Computed values

- monoclinic HfO2 (-111) surface after fluorination (18.3 × 10¹⁴ F atoms/cm²), surface Hf atom (bonded to 3 O and 4 F, and to O of the adsorbate; 2.1 Å below the adsorbate-free surface's top heavy atom) beside intact adsorbed CF3COOH, 0.76 nm⁻² coverage: PBEsol ΔSCF on r2SCAN+rVV10 geometries (remark: its lab check passed, but had no case like this; the surface is metastable, as it has a lower form; a bond of the surface opens; less sure for a transition metal in a compound) ΔBE(Hf 4f7/2) vs. the substrate peak 1.02 eV
- amorphous Si2N2O (NH2: 1.7 nm⁻², OH: 3.4 nm⁻², NH: 3.4 nm⁻²), Hf atom (bonded to 4 N, and to O of the surface) of intact adsorbed Hf(NMe2)4, 0.85 nm⁻² coverage: r2SCAN ΔSCF on r2SCAN+rVV10 geometries (remark: not checked against measurements; one small patch, and a learned potential made the glass; the surface is metastable, as it has a lower form; less sure for a transition metal in a compound) BE(Hf 4f7/2) − BE(Hf 4f7/2, Hf bonded to 4 N in gaseous Hf(NMe2)4) 0.07 eV, initial-state component of the Hf 4f7/2 CLS relative to Hf bonded to 4 N in gaseous TDMAH 0.87 eV, final-state term of the Hf 4f7/2 CLS (total minus initial-state part) relative to Hf bonded to 4 N in gaseous TDMAH -0.80 eV
- hydroxylated wurtzite ZnO(0001) with a bridging OH density of 5.6 × 10¹⁴ cm⁻², Hf atom (bonded to 3 N and C, and to 2 O of the surface) of intact adsorbed HfCp(NMe2)3, 0.92 nm⁻² coverage: HSE06 ΔSCF on r2SCAN+rVV10 geometries (remark: not checked against measurements; the slab has an unscreened polarization field; partly dissociated, with a bond stretched by over 18%; a bond of the surface opens; less sure for a transition metal in a compound) core-level shift (CLS) of Hf 4f7/2 referenced to Hf with 3 N and 5 C bonded neighbors in the isolated HfCp(NMe2)3 molecule -2.28 eV
- hydroxylated anatase TiO2(001) surface (4.7 terminal OH/nm²), Hf atom (bonded to 4 O, and to 2 O of the surface) of intact adsorbed Hf(OMe)4, 0.78 nm⁻² coverage: HSE06 ΔSCF on r2SCAN+rVV10 geometries (remark: not checked against measurements; the real surface's full reconstruction is left out; less sure for a transition metal in a compound) Hf 4f7/2 chemical shift referenced to Hf bonded to 4 O in gaseous hafnium(IV) methoxide 0.78 eV